First-principles data

Calculations on Sr2TeF2 (I4/mmm, No. 139) with r2SCAN+U ΔSCF, scaled to measurement yield a predicted lowest Ce³⁺ 4f → 5d excitation energy of 2.69 eV.